First-principles data

Crystal & Space group & Method & Result \\
\hline
Rb2TeSe4 & C2/m & r²SCAN+rVV10 shifted to the HSE06 gap & refractive index at 589 nm (nearly perpendicular to the bc plane) 3.27; refractive index at 589 nm (along b) 3.49; refractive index at 589 nm (at 9° from c) 3.73 \\
KCu(SO4)2 & C2/m & r²SCAN shifted to the HSE06 gap & refractive index at 589 nm (at 11° from c) 1.62; refractive index at 589 nm (at 41° from a) 3.92; refractive index at 589 nm (along b) 4.62 \\
Ti3GeO7 & P2_1/m, #11 & r²SCAN+U shifted to the HSE06 gap & refractive index at 589 nm (perpendicular to the ab plane) 2.39; refractive index at 589 nm (along a) 2.45; refractive index at 589 nm (along b) 2.46 \\
Ba3MgSn2 & Ibam, #72 & r²SCAN shifted to the HSE06 gap & refractive index at 589 nm (along a) 3.40; refractive index at 589 nm (along b) 3.97; refractive index at 589 nm (along c) 3.63 \\
Cs2PdIrO4 & Amm2 & r²SCAN shifted to the HSE06 gap & refractive index at 589 nm (along a) 2.71; refractive index at 589 nm (along b) 1.72; refractive index at 589 nm (along c) 1.99 \\
NaLi2AcAs2 & P-3m1, #164 & r²SCAN shifted to the HSE06 gap & refractive index at 589 nm (across c) 3.85; refractive index at 589 nm (along c) 3.63 \\
Sr4Nb2O9 & P1, #1 & r²SCAN shifted to the HSE06 gap & refractive index at 589 nm (at 8° from b) 1.92; refractive index at 589 nm (nearly perpendicular to the ab plane) 1.92; refractive index at 589 nm (nearly perpendicular to the bc plane) 1.96 \\
CsVOBr4 & C2, #5 & r²SCAN+rVV10 shifted to the HSE06 gap & refractive index at 589 nm (along b) 1.95; refractive index at 589 nm (at 32° from c) 2.52; refractive index at 589 nm (at 13° from a) 2.75 \\
Ti2GeO6 & Ibam, #72 & r²SCAN shifted to the HSE06 gap & refractive index at 589 nm (along a) 1.79; refractive index at 589 nm (along b) 1.79; refractive index at 589 nm (along c) 1.76 \\
LiBiZnO4 & Imma, #74 & r²SCAN shifted to the HSE06 gap & refractive index at 589 nm (along a) 2.01; refractive index at 589 nm (along b) 2.09; refractive index at 589 nm (along c) 2.17 \\
CuCr2PaO8 & I-4m2 & r²SCAN+U shifted to the HSE06 gap & refractive index at 589 nm (across c) 3.64; refractive index at 589 nm (along c) 3.14 \\
C10H7O5W & P-1, #2 & r²SCAN+rVV10 shifted to the HSE06 gap & refractive index at 589 nm (at 47° from b) 1.99; refractive index at 589 nm (at 35° from a) 2.15; refractive index at 589 nm (at 37° from c) 2.26 \\